DFT results

the gas-phase dissociative electron attachment e⁻ + NbFCl4 → NbCl4⁻ + F by B2GP-PLYP-D3(BJ)//ωB97X-D3(BJ) (remark: not checked against measurements) → thermodynamic threshold energy at 0 K 2.08 eV
gas-phase OH⁺ formation via e⁻ + CoF(OH) → CoF + OH⁺ + 2e⁻ by B2GP-PLYP-D3(BJ)//ωB97X-D3(BJ) (remark: not checked against measurements; an electronic state is unsure; a ground state's spin is unsure) → thermodynamic threshold energy at 0 K 17.34 eV